We ran DFT (PBEsol) on a (101)-oriented surface of silver tetraiodomercurate(II) (I-42m) (film thickness 17.0 Å) and found that its electron affinity is 4.39 eV.
When the (11-20) surface of CdInSbS (R3m) (8.8 Å film) is calculated with r2SCAN meta-GGA, the electron affinity is 3.82 eV.
When a (10-10)-oriented surface of BaMnP2S8 (P-3) (film thickness 10.0 Å) is calculated with r2SCAN+rVV10, the electron affinity is 5.32 eV.
When a (100)-oriented surface of CsNa2H3 (Immm) (film thickness 8.2 Å) is calculated with HSEsol, the electron affinity is 0.77 eV.
We ran HSE06 hybrid DFT on a (11-20)-oriented surface of CdHgTe2 (P3m1) (film thickness 11.5 Å) and found that its electron affinity is 3.98 eV.
When a sheet of Zr6PS9Te2 (far pair) is calculated with DFT (PBEsol) (remark: doubtful), the electron affinity is 5.06 eV.
When the (10-10) surface of NaIrS2 (P-3m1) (15.7 Å film) is calculated with DFT (PBEsol), the electron affinity is 4.24 eV.
We ran DFT-LDA on a (100)-oriented surface of RbMoPO5Cl (P4/nmm) (film thickness 9.7 Å) and found that its electron affinity is 4.79 eV.
We ran MS1 on a (010)-oriented surface of KTlCdSnTe4 (I222) (film thickness 12.6 Å) and found that its electron affinity is 4.09 eV.
When a (100)-oriented surface of orthorhombic GdTiO3 (film thickness 8.4 Å) is calculated with r2SCAN meta-GGA (remark: doubtful), the electron affinity is 3.19 eV.
We ran HSE12 on a (111)-oriented surface of Mg2RuH6 (Fm-3m) (film thickness 3.8 Å) and found that its electron affinity is 1.17 eV.
When a (11-20)-oriented surface of Ge2HfTiO6 (R3m) (film thickness 11.2 Å) is calculated with DFT (PBEsol), the electron affinity is 2.75 eV.
When the (101) surface of AuGaSe2 (I-42m) (10.3 Å film) is calculated with WC, the electron affinity is 4.21 eV.
When an isolated sheet of GaSe2 (P-1) (2L) is calculated with TPSS, the electron affinity is 3.99 eV.
When a (100)-oriented surface of HgGeSe (Pmn2_1) (film thickness 11.6 Å) is calculated with HSE06 hybrid DFT, the electron affinity is 4.23 eV.
We ran WC on a (001)-oriented film of Sr2SbBr (~10 Å thick ({100} of the parent cubic lattice)) and found that its electron affinity is 2.79 eV.